## Ta5V2C7 in R-3m
MACE-MPA-0 (machine-learned potential) results
formation energy from the elements: -0.57 eV atom⁻¹

## SnPt2S2Se4 in C2/m, sheet, 1 layer
optB88-vdW results
remark: doubtful: it includes the strain energy of another functional's geometry
formation energy from the elements: -0.30 eV atom⁻¹

## Ca4La2As3O2 in I4/mmm
OFR2 results
remark: doubtful: it includes the strain energy of another functional's geometry
formation energy from the elements: -2.01 eV atom⁻¹

## BaZnBiSb in I4/mmm
PET-OMAD-S (machine-learned potential) results
formation energy from the elements: -0.59 eV atom⁻¹

## Cs2SrPb2Se4 in C2/m
hybrid DFT (HSE06) results
formation energy from the elements: -1.19 eV atom⁻¹

## Sr3CoC3PN2 in Pm
DFT (r2SCAN) results
formation energy from the elements: -0.61 eV atom⁻¹

## Sr2Cu3O5 in Cmmm
DFT (r2SCAN) results
formation energy from the elements: -1.68 eV atom⁻¹

## Hf2Co3Si4 in P2_1/c
DFT (r2SCAN) results
formation energy from the elements: -0.71 eV atom⁻¹

## PdPtSe4 in P21/c
DFT (PBEsol) results
formation energy from the elements: -0.27 eV atom⁻¹

## Sc3RuGa2Zn3 in P-62m
SG4 results
formation energy from the elements: -0.42 eV atom⁻¹

## LaO2 in Immm
r²SCAN+rVV10 results
formation energy from the elements: -3.11 eV atom⁻¹

## La3YPtCu3 in Pmm2
vdW-DF2 results
formation energy from the elements: -0.54 eV atom⁻¹

## RbKC2 in Pnma
hybrid DFT (HSE06) results
formation energy from the elements: 0.25 eV atom⁻¹

## Ca4Ag16Bi3Sb in P-43m
DFT (PBEsol) results
formation energy from the elements: -0.26 eV atom⁻¹

## Ir2CoAl in P3m1
MS0 results
remark: doubtful: it includes the strain energy of another functional's geometry
formation energy from the elements: -0.21 eV atom⁻¹

## TaIrCuNi3 in R3m
DFT (r2SCAN) results
formation energy from the elements: -0.26 eV atom⁻¹

## Zn5CdSnO8 in Immm
SevenNet-l3i5 (machine-learned potential) results
formation energy from the elements: -1.28 eV atom⁻¹

## Hf2V2SiGe in Cmcm
DFT (PBEsol) results
remark: doubtful: it relaxed to a cell whose proportions differ from the given one's by over 8%
formation energy from the elements: -0.71 eV atom⁻¹

## CsRbZn2P2 in P-3m1
DFT (r2SCAN) results
formation energy from the elements: -0.54 eV atom⁻¹

## Ti2HfMoC4 in C2/m
DFT (r2SCAN) results
formation energy from the elements: -0.81 eV atom⁻¹

## NbW3 in Fm-3m
DFT (r2SCAN) results
formation energy from the elements: -0.06 eV atom⁻¹

## Hf2STe3 in C2/m
HSE06+D3(BJ) results
remark: doubtful: it includes the strain energy of another functional's geometry
formation energy from the elements: -1.16 eV atom⁻¹

## Y3CuAl5 in P-62m
OFR2 results
remark: doubtful: it includes the strain energy of another functional's geometry
formation energy from the elements: -0.53 eV atom⁻¹

## double perovskite Ca2NiWO6
r²SCAN+rVV10 results
formation energy from the elements: -2.68 eV atom⁻¹